{"formula": "cubic BN", "case": "vacancy–beryllium complex (VN–BeB), charge -1, spin 1/2, about Cs symmetry, nucleus: B with 3 N at 1.54 to 1.57 Å, with the most spin", "xc": "hybrid DFT (HSE06)", "boron-11 quadrupole coupling constant (QCC) [MHz]": -0.91, "EFG asymmetry parameter η": 0.47, "spin density integrated over the atom's Voronoi cell [electrons]": 0.514, "integrated s spin density inside the atomic PAW sphere [electrons]": 0.066, "Np↑ − Np↓ in the atom's PAW sphere [electrons]": 0.280}